r2SCAN+SOC predicts that an Ag substitutional on Nb in diniobium carbide [P-3m1] (substitution level 1/18) has an energy of substitution of 3.1 eV.

HSE06 gives a C substitutional on O in zircon (ZrSiO4) (substitution level 1/24) an energy of substitution of 8.9 eV.

r2SCAN+rVV10 predicts that a Sc substitutional on W in nickel tungstate [P2/c] (substitution level 1/4) (remark: not the ground state; doubtful: it includes the strain energy of another functional's geometry) has an energy of substitution of 1.1 eV.

LDA gives Br substituting for S in MgAg2TiS4 [I-4] (1 in 16) (remark: doubtful: it includes the strain energy of another functional's geometry) an energy of substitution of 0.6 eV.